First-principles data

Q: What does rev-vdW-DF2 give for the band of the antisymmetric N-C stretch of CH3 bonded to N (mixed with the rock of CH3 bonded to N; skeletal bend at HfH bonded to five C, N and O; one mode per cell) at the reacting site after the step O-Hf(C5H5)(NMe2)2* → O-HfH(C5H5)(NMe2)* + MeN=CH2 (earlier: HfCp(NMe2)3 binds at O-H and loses NMe2 as HNMe2) on (101) surface of α-cristobalite SiO₂ with 4.9 Q³ silanols/nm² (1.6 nm² cell) (remark: not checked against measurements; the product may have lower forms)?
A: The infrared intensity per cell for polarization perpendicular to the surface is 22 km/mol.

Task: estimate the DFT (PBEsol) result for the band of the Si-N stretch of NH2 bonded to Si (mixed with the motion of the slab's own bonds; 3 modes per cell) at the reacting site before the step N-H* + Hf(NMe2)4 → N-Hf(NMe2)3* + HNMe2 on (0001) face of beta-Si₃N₄ carrying 6.0 NH₂ sites and 6.0 NH sites per nm² (1.5 nm² cell) (remark: not checked against measurements; rough, from few k-points).
Answer: total in-plane IR intensity per cell (both components added) 160 km/mol

Q: What does rev-vdW-DF2 give for the band of the symmetric C-H stretch of CH3 bonded to N (mixed with the C-H stretch of CH2 bonded to C and N; the higher in wavenumber of 2 such; one mode per cell) at the reacting site after the step Ge-H* + Hf(NEtMe)4 → Ge-Hf(NEtMe)3* + HNEtMe on H/Ge(100)-(2×1) at 1 ML coverage (one H on each dimerized Ge) (1.3 nm² cell) (remark: not checked against measurements; the product may have lower forms)?
A: The infrared intensity per cell for polarization perpendicular to the surface is 0.5 km/mol.

Q: What does rev-vdW-DF2 give for the band of the Si-H stretch of SiH bonded to Ge and two Si (one mode per cell) at the reacting site after the step GeH3* → GeH* + H2(g) (at two bonded surface atoms (Ge-GeH3 and Ge-H)) on H/Si(110) (H-capped everywhere but the reacting site) (1.3 nm² cell) (remark: not checked against measurements; the product may have lower forms)?
A: The infrared intensity per cell for polarization perpendicular to the surface is 3.4 km/mol.

Task: estimate the HSE06-D3(BJ) result for the band of the wag of NH2 bonded to Al (mixed with the torsion of NH2 bonded to Al; 5 modes per cell) at the reacting site before the step N-H* + HfCl4 → N-HfCl3* + HCl on NH₂/H-terminated AlN(10-10) (one NH₂ on each surface Al, one H on each surface N) (0.9 nm² cell) (remark: not checked against measurements; less sure, as it couples to atoms that were held).
Answer: infrared intensity per cell for polarization perpendicular to the surface 0.6 km/mol